1. SiH2Cl on the Si-terminated CoSi2(111) surface bearing 1.3 N,N′-diisopropylacetamidinate ligands per nm², 1.49 nm² cell, iPr-amd: N,N'-diisopropylacetamidinate: optB88-vdW//rev-vdW-DF2 (remark: the same calculation in rev-vdW-DF2 missed its lab check on clean surfaces; the clean surface's cell may differ in width) change in adsorption energy relative to the clean surface (positive = weaker binding) 0.01 eV